DFT results

| Formula | Space group | Case | Theory | Energy of substitution [eV] |
|---|---|---|---|---|
| ThIrAl | P31m | ruthenium replacing iridium (next to 3 Al and 6 Th), 1 in 9 | hybrid DFT (HSE06) | 0.96 |